## germanium–hydrogen bond cleavage by HF in aqueous media for germanium modeled as a GeH(GeH₃)₂–H cluster, 2 additional explicit water molecules, 1 M etchant, direct pathway without adduct formation
LC-ωPBE-D3(BJ)/SMD//B3LYP-D4 results
remark: this method missed its lab check; ωB97M-V's barriers for Ge and SiGe are far above those from measured etch rates
activation free energy at 25 °C (largest rise from the reactants or any earlier minimum): 156.5 kJ mol⁻¹
log10 of the per-bond transition state theory rate in s⁻¹ at 25 °C in 1 M etchant: -14.6